compound  symmetry  experimental value  theory  remark  formation energy per atom [eV atom⁻¹]
orthorhombic NbWB2  Amm2  -  hybrid DFT (HSE06)  doubtful: it includes the strain energy of another functional's geometry  -0.7
BaC2  C2/c  BaC2 (I4/mmm): formation enthalpy -0.26 eV/atom (298 K)  DFT (LDA)  -  0.2
monoclinic Ir5NiSi6  C2/m  -  MACE-MPA-0 (machine-learned potential)  -  -0.4
monoclinic FeRu2Co2Pt4  Cm  -  BEEF-vdW  doubtful: it includes the strain energy of another functional's geometry  0.0
CoPdGeSi3  R3m  -  DFT (r2SCAN)  -  -0.2
VCo2  Fd-3m  -  DFT (PBEsol)  -  -0.1
hexagonal Ni7CoIn4  P-6m2  -  DFT (PBEsol)  -  0.0
monoclinic Pb4SSe2Te  P2/m  -  mBEEF  doubtful: it includes the strain energy of another functional's geometry  -0.5